Computed values

Q: What does BEEF-vdW give for CaTbTl2 (space group P4/mmm)?
A: The enthalpy of formation is -0.3 eV per atom.

Task: estimate the r2SCAN result for EuB2O4 (space group Pccn) (remark: the magnetic order is undecided).
Answer: magnetic moment 1.0 Bohr magnetons per atom

Q: What does r2SCAN give for Ca2NbO4 (space group Pbca)?
A: The crystal density is 4.19 g/cm^3, the energy relative to competing phases is 97 meV/atom and the cohesive energy of the solid is 6.20 eV per atom.

Task: estimate the r2SCAN+rVV10 result for Zn2GeSe4 (space group I-4).
Answer: crystal density 5.26 g/cm^3, energy relative to competing phases 7 meV/atom and cohesive energy of the solid 3.20 eV per atom

Q: What does r2SCAN+rVV10 give for B9C2N9 (space group R3m)?
A: The crystal density is 3.51 g/cm^3 and the cohesive energy of the solid is 6.97 eV per atom.

Q: What does r2SCAN+rVV10 give for CrTeO6 (space group P21)?
A: The volume per atom is 13 Å^3/atom.

Q: What does a calculation of effective masses (r2SCAN on HSE06's structure, without spin-orbit coupling) give for MgZnAl2GeTe3 (space group Pc)?
A: The avg. mh* is 0.73 m₀, the hole effective mass in the lightest direction is 0.45 m₀, the maximum eigenvalue of the hole effective-mass tensor is 2.82 m₀, the valence-band DOS effective mass is 1.19 m₀, the VB1–VB2 splitting at the VBM is 0.02 eV and the smallest energy separation to the next band among states near the valence band maximum is 0.01 eV.

Task: estimate the band alignment in G0W0 (on r2SCAN's bands) result for a (001)-oriented BeCrV5B7As2O32 surface (space group P2) (remark: from the mean of two faces 1.4 eV apart).
Answer: E_vac − E_VBM at the G0W0 level 10.43 eV and EA (G0W0, most stable surface) 6.02 eV

Q: What does G0W0@r2SCAN (with r2SCAN's spin-orbit coupling added) give for Nb2TeSe3I4 (space group P-1)?
A: The smallest direct bandgap in single-shot GW (G₀W₀) with spin–orbit effects is 1.34 eV and the smallest vertical gap minus band gap by single-shot GW including spin-orbit effects is 0.04 eV.

Q: What does Boltzmann equation in r2SCAN give for Pt5Si4 (space group P2_1/m) (temperature: 300) (remark: without scattering by electrons; metallic, and in good metals electrons carry most of the heat; the lattice part leaves out scattering by electrons, so may be too high)?
A: The average κL at 300 K (BTE, r2SCAN) is 2.72 W/m·K, the lowest principal lattice thermal conductivity at 300 K from the phonon Boltzmann equation with r2SCAN force constants is 2.08 W/m·K and the κL anisotropy (max/min) at 300 K from the r²SCAN phonon BTE is 1.55.

Q: What does r2SCAN+rVV10 give for SrAl2Si3S10 (space group P4/mcc)?
A: The modulus of elasticity in shear is 18 GPa and the E is 43 GPa.

Q: What does r2SCAN give for ordered Ga0.25Al0.75 (space group P6_3/mmc)?
A: The enthalpy of formation is 0.1 eV per atom.

Task: estimate the HSE06 result for LiMgAlS3 (space group Cc).
Answer: calculated smallest direct gap 4.92 eV

Task: estimate the r2SCAN result for La2CrO6 (space group C2/c).
Answer: crystal density 5.51 g/cm^3, energy relative to competing phases -91 meV/atom and cohesive energy of the solid 6.19 eV per atom

Q: What does r2SCAN give for ZnPt2O6 (space group P42/mnm)?
A: The maximum magnetic moment on an individual atom is 0.23 Bohr magnetons, the saturation magnetisation μ_0M_s is 0.00 T, the spin polarization ratio at the Fermi energy (absolute value) is 0.00 % and the magnetic energy difference ΔE = E_other − EFM (lowest-energy other order) is -15.7 meV per magnetic atom.

Task: estimate the r2SCAN+D4 result for HTeO3 (space group Pna2_1).
Answer: crystal density 5.11 g/cm^3 and energy relative to competing phases -13 meV/atom

Task: estimate the r2SCAN+U result for MnV2(PO4)2 (space group P2_1/c).
Answer: volume per atom 12 Å^3/atom

Q: What does r2SCAN give for Li3Ga3N4 (space group R3m)?
A: The crystal density is 4.76 g/cm^3, the energy relative to competing phases is 62 meV/atom and the cohesive energy of the solid is 3.84 eV per atom.

Q: What does r2SCAN+rVV10 give for a (0001)-oriented Sc2ZrN2 surface (space group P-3m1)?
A: The surface energy γ is 1.7 J m⁻².

Task: estimate the r2SCAN result for HfTi2C2Sb2 (space group R-3m).
Answer: K0 59 GPa

Q: What does r2SCAN give for a (10-1)-oriented Pd2GaSi surface (space group P2_1)?
A: The surface energy γ is 0.9 J m⁻².

Q: What does HSE06 give for RbSn (space group I4_1/acd)?
A: The magnetic moment is 0.0 Bohr magnetons per atom.

Q: What does r2SCAN give for Cu6Si (space group Cmcm)?
A: The calculated bandgap energy is 0.0 eV.

Q: What does r2SCAN give for Sr2LuNbO6 (space group P2_1/c)?
A: The K0 is 154 GPa.